Simulation summary

r2SCAN molecular dynamics run on alumina, aluminum recoil atom, corundum structure, PKA coordinated by 6 O, 190-atom supercell at 0 K, recoil direction [1 -0.81 -0.19 -0.49], 39° from the direction to a bonded neighbor, impact parameter 0.7 Å with the Al atom 3.1 Å ahead (remark: this method missed its lab check in oxides; from the kinematics of one head-on collision with a free atom) finished: kinematic threshold energy E_th of incident H ions for any lasting lattice damage = 387 eV, kinematic threshold energy E_th of incident He ions for any lasting lattice damage = 120 eV, kinematic threshold energy E_th of incident B ions for any lasting lattice damage = 65.9 eV, kinematic threshold energy E_th of incident F ions for any lasting lattice damage = 55.5 eV, kinematic threshold energy E_th of incident Ar ions for any lasting lattice damage = 55.9 eV, kinematic threshold energy E_th of incident As ions for any lasting lattice damage = 69.1 eV
r2SCAN molecular dynamics run on magnesium oxide (Fm3̄m), oxygen recoil atom, primary knock-on atom with 6 bonds to magnesium, 0 K simulation cell of 184 atoms, launched roughly 3° off [211] and 33° from head-on toward a bonded neighbor, launch line passing 1.1 Å from the magnesium atom 1.8 Å ahead (remark: this method missed its lab check in oxides; the pseudopotentials are a few % off in the closest collision; from the kinematics of one head-on collision with a free atom) finished: kinematic threshold energy E_th of incident H ions for any lasting lattice damage = 317 eV, kinematic threshold energy E_th of incident He ions for any lasting lattice damage = 111 eV, kinematic threshold energy E_th of incident B ions for any lasting lattice damage = 73.6 eV, kinematic threshold energy E_th of incident F ions for any lasting lattice damage = 71.3 eV, kinematic threshold energy E_th of incident Ar ions for any lasting lattice damage = 86.7 eV, kinematic threshold energy E_th of incident As ions for any lasting lattice damage = 122 eV